When NiMnO2 in Cmmm (pressure: 4 GPa) is calculated with PBEsol, the b-axis length is 8.288 Å, the c is 2.977 Å, the calculated density is 6.587 g/cc and the ΔV/V is -2.333 %.

We ran r2SCAN on ZnSbS in Pmn21 (remark: doubtful: two programs disagree under PBEsol) and found that its b-axis length is 7.469 Å.

When InCu5 in P2/m is calculated with r2SCAN (remark: doubtful: two programs disagree under PBEsol), the b-axis length is 3.828 Å.

We ran r2SCAN on FrAgF5 in C2/m and found that its b-axis length is 4.216 Å, its c is 7.017 Å, its calculated density is 5.438 g/cc, its mean nearest-neighbour (NN) spacing is 2.133 Å and its β (conventional cell) is 128.4 deg.

When NiK2F2Br2 in C2/m is calculated with HSE06 (remark: doubtful: two programs disagree under PBEsol), the b-axis length is 3.938 Å.

We ran r2SCAN on Zr2Lu2O7 in C2/m (remark: doubtful) and found that its b-axis length is 9.275 Å.

We ran HSE06 on KAuO2 in C2/m (remark: doubtful: two programs disagree under PBEsol) and found that its b-axis length is 3.051 Å.

We ran r2SCAN on AlV in Cmmm and found that its b-axis length is 3.905 Å, its c is 4.032 Å, its calculated density is 4.611 g/cc, its mean nearest-neighbour (NN) spacing is 2.644 Å and its minimum V–neighbor distance d_min is 2.644 Å.